{"compound": "junction between PbHf0.5Ge0.5O3 and BaHf0.5Ti0.5O3 on a (001) NdScO3 substrate", "method": "a dielectric-dependent hybrid + SOC", "valence band offset of the first layer with respect to the second layer [eV]": 0.824, "calculated band gap of the first layer [eV]": 3.257, "calculated band gap of the second layer [eV]": 4.248}
{"compound": "junction between InAlP (In content 43.75%) and Hg0.0625Zn0.9375S0.6875Te0.3125 on a (110) GaAs substrate", "method": "HSE06 + SOC", "valence band offset of the first layer with respect to the second layer [eV]": -0.185, "calculated band gap of the first layer [eV]": 2.196, "calculated band gap of the second layer [eV]": 1.876}
{"compound": "junction between AlGaN (Al content 75%) and AlGaN (Al content 37.5%) on a (0001) AlN substrate", "method": "HSE06 + SOC", "remark": "this method failed a lab check: barrier for holes", "valence band offset of the first layer with respect to the second layer [eV]": -0.397}
{"compound": "junction between SiGe (Ge content 96.875%) and InGaP (In content 56.25%) on a (110) GaAs substrate", "method": "HSE06 + SOC", "valence band offset of the first layer with respect to the second layer [eV]": 0.948, "calculated band gap of the first layer [eV]": 0.720, "calculated band gap of the second layer [eV]": 1.851}